When a freestanding sheet of B4PN3 is calculated with HSE06, the valence band maximum below the vacuum level is 5.70 eV.
We ran HSE06@PBE on the (11-20) surface of wurtzite ZnS (5.7 Å thick film) and found that its computed minimum direct energy gap is 3.983 eV. Experiment gives bulk ZnS (2H, P63mc) a band gap of 3.91 eV (2 K, gap at Gamma).
We ran r2SCAN+rVV10 on V(Ge)^{×} (site 2 of 2) in SiGe2N4 (space group P21/m, no. 11) (supercell of 28 atoms) and found that its total magnetic moment per cell is 4 Bohr magnetons and its maximum site-projected spin moment is 0.677 Bohr magnetons.
When the (0 1 0) surface of MgSb2 (space group P21/m, no. 11) (10.1 Å thick film) is calculated with PET-MAD-S 1.6 (machine-learned potential), the γ_surf is 0.38 J/m².
When Pd (space group Fm-3m, no. 225) is calculated with PBEsol, the a-axis length is 3.879 angstrom, the theoretical density is 12.11 g/cm^3, the average nearest-neighbor distance is 2.743 angstrom and the avg. distance from Pd to its 12 NNs is 2.743 angstrom. Experimentally, it has a = 3.89 Å (fcc) and a density of 11.9 g/cm³.
We ran r2SCAN+D4 on the (100) surface of Al2BN3 (space group Cmc21) (8.9 Å film) and found that its E_vac − E_CBM is 1.78 eV.
When the (10-10) surface of WZ GaAs (10.5 Å thick film) is calculated with LDA, the E_vac − E_CBM is 4.17 eV. Experiment gives GaAs (F-43m) an electron affinity of 4 eV.
When V(Li)^{×} (next to 4 Li and 4 Sb) in cubic Li3Sb (supercell of 32 atoms) is calculated with PBE0 (remark: doubtful), the total magnetic moment per cell is 0.248 Bohr magnetons and the maximum site-projected spin moment is 0.026 Bohr magnetons.
We ran r2SCAN on the (1 1 0) surface of PaYO4 (space group I41/amd, no. 141) (3.8 Å thick film) and found that its E_vac − E_CBM is 2.17 eV.
We ran r2SCAN on Ba(Sr) in β-SrSi2 (sublattice concentration 1/10) and found that its a-axis length is 4.475 angstrom, its unit-cell edge length c is 13.84 angstrom, its average distance from the impurity site to the 12 nearest atoms is 3.356 angstrom and its ΔV/V (per-atom volumes) is 1.335 %.
When In2Ga2AlSb2As3 (space group Cm) is calculated with MACE-MPA-0 (machine-learned potential), the Hill-averaged shear modulus GH is 24.68 GPa, the Young's modulus (Voigt–Reuss–Hill average) is 63.84 GPa, the highest Gamma-point phonon wavenumber of the calculated cell is 317.4 cm⁻¹, the ΔH_mix relative to In2Ga2AlSb5 (Cm) and In2Ga2AlAs5 (Cm) is 5.591 meV atom⁻¹, the Poisson's ratio (Voigt–Reuss–Hill average) is 0.293 and the calculated Vickers hardness (empirical relation) is 3.727 GPa.
When V(Sb)^{×} (5-fold site) in Zr2CuSb3 (space group P-4m2, no. 115) (supercell of 24 atoms) is calculated with PBEsol, the density of states within about 0.4 eV of the Fermi energy is 0.657 states/eV per atom.